First-principles data

- orthorhombic germanium monosulfide: r²SCAN+rVV10 min. optical phonon freq. at Γ (imag. as negative) 43.88 1/cm